Computed values

HSE06-D3(BJ)//r2SCAN+rVV10 predicts that the reaction O-Zr(NEtMe)3* → O-ZrH(NEtMe)2* + MeN=CHMe (β-hydride elimination; following O-H* + Zr(NEtMe)4 → O-Zr(NEtMe)3* + HNEtMe; the grafted Zr is bonded to one O and one OH of the surface) on (101) surface of α-cristobalite SiO2 with 4.9 Q³ silanols per nm² (simulation box cross-sectional area: 1.63 nm2) (remark: not checked against measurements) has an Ea of 1.67 eV, an Ea,rev (from adsorbed products) of 0.33 eV and an effective activation barrier E_eff (maximum height of any state above any preceding state, desorption included) of 2.35 eV.